Calculated properties

1. isolated system of one neutral neon atom and one neutral silver atom, lowest electronic state found, relative to the separate atoms: scalar-relativistic PBE0 (remark: not checked against measurements) interaction energy at a separation of 1.8 Å 2.484 eV, interaction energy at a separation of 2 Å 1.164 eV, interaction energy at a separation of 2.2 Å 0.573 eV, interaction energy at a separation of 2.4 Å 0.292 eV, interaction energy at a separation of 2.6 Å 0.151 eV, interaction energy at a separation of 2.8 Å 0.078 eV
2. isolated system of one neutral selenium atom and one neutral tungsten atom, lowest electronic state found, relative to the separate atoms: scalar-relativistic CCSD(T) (remark: not checked against measurements) interaction energy at a separation of 0.6 Å 1552.2 eV, interaction energy at a separation of 0.7 Å 857.2 eV, interaction energy at a separation of 0.8 Å 504.9 eV, interaction energy at a separation of 0.9 Å 309.9 eV
3. isolated system of one neutral palladium atom and one neutral gold atom, lowest electronic state found, relative to the separate atoms: scalar-relativistic LDA (remark: not checked against measurements) interaction energy at a separation of 0.4 Å 8088.2 eV, interaction energy at a separation of 0.45 Å 5619.2 eV, interaction energy at a separation of 0.5 Å 4018.3 eV, interaction energy at a separation of 0.6 Å 2205.5 eV, interaction energy at a separation of 0.7 Å 1266.2 eV, interaction energy at a separation of 0.8 Å 739.4 eV
4. isolated system of one neutral magnesium atom and one neutral strontium atom, lowest electronic state found, relative to the separate atoms: scalar-relativistic PBE0 (remark: not checked against measurements) interaction energy at a separation of 1.1 Å 70.14 eV, interaction energy at a separation of 1.2 Å 50.10 eV, interaction energy at a separation of 1.3 Å 35.62 eV, interaction energy at a separation of 1.4 Å 25.53 eV, interaction energy at a separation of 1.5 Å 18.58 eV, interaction energy at a separation of 1.6 Å 13.79 eV
5. isolated system of one neutral nickel atom and one neutral indium atom, lowest electronic state found, relative to the separate atoms: scalar-relativistic LDA (remark: not checked against measurements) interaction energy at a separation of 0.7 Å 621.5 eV, interaction energy at a separation of 0.8 Å 377.0 eV, interaction energy at a separation of 0.9 Å 236.4 eV, interaction energy at a separation of 1 Å 149.7 eV, interaction energy at a separation of 1.1 Å 94.60 eV, interaction energy at a separation of 1.2 Å 58.75 eV
6. isolated system of one neutral potassium atom and one neutral bismuth atom, lowest electronic state found, relative to the separate atoms: scalar-relativistic LDA (remark: not checked against measurements) interaction energy at a separation of 0.3 Å 9040.6 eV, interaction energy at a separation of 0.35 Å 6095.6 eV, interaction energy at a separation of 0.4 Å 4220.1 eV, interaction energy at a separation of 0.45 Å 2999.5 eV, interaction energy at a separation of 0.5 Å 2195.3 eV, interaction energy at a separation of 0.6 Å 1256.7 eV
7. isolated system of one neutral molybdenum atom and one neutral indium atom, lowest electronic state found, relative to the separate atoms: scalar-relativistic ωB97M-V (remark: not checked against measurements) interaction energy at a separation of 1.4 Å 45.90 eV, interaction energy at a separation of 1.5 Å 31.06 eV, interaction energy at a separation of 1.6 Å 20.68 eV, interaction energy at a separation of 1.8 Å 8.931 eV, interaction energy at a separation of 2 Å 3.699 eV, interaction energy at a separation of 2.2 Å 1.061 eV
8. isolated system of one neutral sodium atom and one neutral krypton atom, lowest electronic state found, relative to the separate atoms: scalar-relativistic r2SCAN (remark: not checked against measurements) interaction energy at a separation of 0.2 Å 7614.4 eV, interaction energy at a separation of 0.25 Å 4793.9 eV, interaction energy at a separation of 0.3 Å 3144.3 eV, interaction energy at a separation of 0.35 Å 2140.0 eV, interaction energy at a separation of 0.4 Å 1510.9 eV, interaction energy at a separation of 0.45 Å 1104.7 eV
9. isolated system of one neutral rhodium atom and one neutral hafnium atom, lowest electronic state found, relative to the separate atoms: scalar-relativistic PBE0 (remark: not checked against measurements; lacks spin-orbit coupling, which matters here) interaction energy at a separation of 1.8 Å -2.561 eV, interaction energy at a separation of 2 Å -4.411 eV
10. isolated system of one neutral oxygen atom and one neutral germanium atom, lowest electronic state found, relative to the separate atoms: scalar-relativistic LDA (remark: not checked against measurements) interaction energy at a separation of 0.45 Å 695.7 eV, interaction energy at a separation of 0.5 Å 504.7 eV, interaction energy at a separation of 0.6 Å 281.5 eV, interaction energy at a separation of 0.7 Å 166.4 eV, interaction energy at a separation of 0.8 Å 99.46 eV, interaction energy at a separation of 0.9 Å 55.91 eV
11. isolated system of one neutral hydrogen atom and one neutral boron atom, lowest electronic state found, relative to the separate atoms: scalar-relativistic CCSD(T) (remark: not checked against measurements) interaction energy at a separation of 0.25 Å 112.4 eV, interaction energy at a separation of 0.3 Å 80.48 eV, interaction energy at a separation of 0.35 Å 58.57 eV, interaction energy at a separation of 0.4 Å 42.82 eV, interaction energy at a separation of 0.45 Å 31.22 eV, interaction energy at a separation of 0.5 Å 22.56 eV
12. isolated system of one neutral sulfur atom and one neutral lanthanum atom, lowest electronic state found, relative to the separate atoms: scalar-relativistic MP2 (remark: not checked against measurements) interaction energy at a separation of 1.5 Å 18.61 eV, interaction energy at a separation of 1.6 Å 10.28 eV, interaction energy at a separation of 1.8 Å 0.563 eV, interaction energy at a separation of 2 Å -3.939 eV, interaction energy at a separation of 2.2 Å -5.709 eV
13. isolated system of one neutral sulfur atom and one neutral lutetium atom, lowest electronic state found, relative to the separate atoms: scalar-relativistic LDA (remark: not checked against measurements) interaction energy at a separation of 0.25 Å 10542.5 eV, interaction energy at a separation of 0.3 Å 6685.0 eV, interaction energy at a separation of 0.35 Å 4460.1 eV, interaction energy at a separation of 0.4 Å 3091.1 eV, interaction energy at a separation of 0.45 Å 2190.7 eV, interaction energy at a separation of 0.5 Å 1571.7 eV
14. isolated system of one neutral helium atom and one neutral rhenium atom, lowest electronic state found, relative to the separate atoms: scalar-relativistic Hartree-Fock (remark: not checked against measurements) interaction energy at a separation of 0.35 Å 683.3 eV, interaction energy at a separation of 0.4 Å 484.5 eV, interaction energy at a separation of 0.45 Å 350.3 eV, interaction energy at a separation of 0.5 Å 257.6 eV
15. isolated system of one neutral silicon atom and one neutral lead atom, lowest electronic state found, relative to the separate atoms: scalar-relativistic r2SCAN (remark: not checked against measurements; lacks spin-orbit coupling, which matters here) interaction energy at a separation of 1.6 Å 9.566 eV, interaction energy at a separation of 1.8 Å 2.704 eV, interaction energy at a separation of 2 Å -0.448 eV, interaction energy at a separation of 2.2 Å -2.011 eV
16. isolated system of one neutral boron atom and one neutral cobalt atom, lowest electronic state found, relative to the separate atoms: scalar-relativistic LDA (remark: not checked against measurements) interaction energy at a separation of 1.4 Å -4.016 eV